optB88-vdW run on La2PdSi3 [P6/mmm], As substituting for Si, 1 in 12 (remark: doubtful: it includes the strain energy of another functional's geometry) finished: energy of substitution = -0.25 eV
DFT (LDA) run on graphite (C) [P63/mmc], Be substituting for C (site 1 of 2), 1 in 48 (remark: doubtful: it includes the strain energy of another functional's geometry) finished: energy of substitution = 5.60 eV
r2SCAN+SOC run on Cu11Al [#189], Pd_{Cu} (site 4 of 4), site fraction 1/33 (remark: doubtful: it includes the strain energy of another functional's geometry) finished: energy of substitution = -0.28 eV
hybrid DFT (HSE06) run on M'-type yttrium orthotantalate, Ag_{Ta}, site fraction 1/4 finished: energy of substitution = 14.66 eV
DFT (r2SCAN) run on B8N3P4As [#25], Ge_{B} (site 1 of 6), site fraction 1/32 finished: energy of substitution = 2.84 eV
DFT (PBEsol) run on TaSi3C4 [#156], N_{C} (site 3 of 4), site fraction 1/16 finished: energy of substitution = -1.12 eV
r2SCAN+D3(BJ) run on TiNb2Ga4 [#139], Hf_{Ti}, site fraction 1/4 finished: energy of substitution = -0.59 eV
MACE-MPA-0 (machine-learned potential) run on CdHgTe2 [I-42d], Au substituting for Cd, 1 in 8 finished: energy of substitution = 0.84 eV
DFT (r2SCAN) run on cristobalite-type germanium oxide [#92], P_{O}, site fraction 1/16 finished: energy of substitution = 4.42 eV
hybrid DFT (HSE06) run on Be3Zn3SeTe5 [P3m1], Sb substituting for Te (site 5 of 5), 1 in 15 (remark: doubtful: it includes the strain energy of another functional's geometry) finished: energy of substitution = 1.65 eV
DFT (PBEsol) run on YSi3 [#139], In_{Y} (17-fold site), site fraction 1/8 (remark: doubtful) finished: energy of substitution = 3.11 eV
DFT (r2SCAN) run on VRuCoSi3 [#160], Pt_{Ru}, site fraction 1/4 finished: energy of substitution = -0.76 eV